SrPd2Si2 in I4/mmm by PBEsol+DMFT => long-time d-shell moment in the paramagnet (maximum over sites) 0.013 μ_B, largest instantaneous d-electron local moment 0.710 μ_B, mass enhancement m*/m 1.010